[OFR2] Si3C4 (Imm2), N substituting for C (site 6 of 8), 6.25% N: DOS within ~0.4 eV of EF = 0.096 states/eV per atom